1. bare W(110) versus amorphous Si3N4 with 4.3 NH2 and 4.3 NH per nm², initial uptake of tetrakis(dimethylamido)hafnium after the inhibitor 2,2,6,6-tetramethyl-3,5-heptanedione (enol) (100 Pa; a layer with a one-molecule gap in each cell wherever it stays), precursor at 10 Pa: transition-state theory on optB88-vdW//r2SCAN+rVV10 (no better than guessing on published processes) (remark: r2SCAN+rVV10 missed its lab check on sticking probabilities; first steps on ideal surfaces, not a film's selectivity; one patch of a glass that a learned potential made; the slab has a lower form; this approach missed its lab check on selectivity; uptake on W(110) may be too high) log10 of the ratio of the uptake rate on W(110) to that on Si3N4 at 150 °C 10.3, log10 of the ratio of the uptake rate on W(110) to that on Si3N4 at 250 °C 10.6, log10 of the ratio of the uptake rate on W(110) to that on Si3N4 at 350 °C 10.8